Simulation summary

| formula | symmetry | lab value | method | result |
|---|---|---|---|---|
| CoO2H | P63/mmc | density = 4.912 g/cm³ (heterogenite, calculated from X-ray cell) | r2SCAN+rVV10 | density ρ 5.08 g/cm³; energy above the convex hull of competing phases 16 meV atom⁻¹; cohesive energy 4.54 eV per atom |
| rhombohedral CsLiSn2 | R-3m | - | r2SCAN+rVV10 | ΔEf -0.4 eV per atom |